According to PBEsol, the solute Bi on the (100) surface of Cu [Fm-3m] (unreconstructed, with the step along [011], on the vicinal (9 -1 1) surface with terraces 11.4 Å wide, one Bi per 7.6 Å of step, with Bi in place of a top-layer Cu atom in the terrace's middle) (remark: converged only to about 0.04 eV) has a change in the work function from the clean surface's of -0.10 eV.